[DFT-PBEsol] α-cristobalite SiO2(101) surface with 4.9 single silanol groups per nm², band of the rock of CH3 bonded to Al (mixed with the motion of the slab's own bonds; the higher in wavenumber of 2 such; 2 modes per cell) at the reacting site after the step Hf-O-H* + AlMe3 → Hf-O-AlMe2* + CH4 (earlier: HfCl4 binds at O-H and loses Cl as HCl, then H2O replaces the grafted group's Cl with OH, releasing HCl (three times)), slab model with a cell area of 1.6 nm² (remark: not checked against measurements; the product may have lower forms; less sure, as it couples to atoms that were held): IR intensity per cell with the field normal to the surface = 29 km/mol